Simulation summary

Calculations on an O atom (bonded to 1 In, 1 Ga and 2 Zn; 2.71 Å from the defect) at an O vacancy (charge 0; the missing O was bonded to 1 In, 1 Ga and 1 Zn; nearest metals Zn at 1.4 Å, Ga at 1.7 Å, In at 1.9 Å, Zn at 2.8 Å and Zn at 3.4 Å) in underdense amorphous InGaZnO₄ of density 5.53 g/cm³ with LAK on r2SCAN geometries (remark: such values missed their lab check; a learned potential made the glass) yield a NQCC C_Q for ¹⁷O of -2.79 MHz.

With optB88-vdW//r2SCAN+rVV10, we obtain for WCl5 adsorbed on a-SiO₂ (4.1 OH/nm²) (1.45 nm² surface unit cell) (remark: not checked against measurements; one patch of a glass that a learned potential made; the slab has a lower form) a molecular adsorption energy (negative if bound) of -1.15 eV.